First-principles data

compound	symmetry	case	method	calculated band gap E_g [eV]	measured
Cd2 Hg1 Te3	Imm2	-	B3PW91	0.92	-
Cd4 Se1 Te3	R3m	(10-10)-plane biaxial strain: +3%	SCAN	0.43	-
HfTaS3Se	P3m1	-2.25% uniaxial strain along [1-100]	r2SCAN+D3(BJ)-ATM	0.00	-
Mg1 O2 Pb1	-	2D slab, biaxial in-plane strain ε = -3%	PBE0@PBE	4.58	-
O4 Pa1 Y1	I41/amd	-	HSE06 hybrid DFT	4.49	-
α-MoO3	-	applied [010]–[100] shear of +5.4%	PBE0@PBE	4.03	unstrained MoO3 (Pnma): band gap = 2.9 eV
Zr2NbO6	Immm	-	GGA-PBE	0.00	-
Ga2 In1 N6 Sc3	C2	constrained to the Sc3InAl2N6 lattice	r2SCAN meta-GGA	2.06	-